According to HSE06, LiMgAlH6 (R3) has a computed band gap of 4.02 eV.

At the HSE06 level, SnP2Se6 (R3) shows a computed band gap of 1.39 eV.

According to HSE06, Cd3MnTe4 (Pmm2) has a computed band gap of 1.93 eV.

According to HSE06, Ba2Sr2As2O (I4/mmm) has a computed band gap of 1.21 eV.

At the HSE06 level, PbZnF6 (R-3) shows a computed band gap of 4.09 eV.

According to r2SCAN+U, LiLa2FeO6 (R-3) has a computed band gap of 1.73 eV.

According to HSE06, Cs3SbH2 (P-1) has a computed band gap of 2.13 eV.

According to r2SCAN, ScAsTe (P4/nmm) has a computed band gap of 0.00 eV.

At the r2SCAN level, Pt2ThO6 (P-31m) (spin-unpolarized) shows a computed band gap of 2.19 eV.

According to r2SCAN+rVV10, InSiAs (Imm2) has a computed band gap of 0.82 eV.

According to r2SCAN, Ca5Ac2 (I4/mmm) has a computed band gap of 0.00 eV.

According to DD-r2SCANH with spin-orbit coupling, ScGaO3 (Pm-3m) has a computed band gap of 2.95 eV.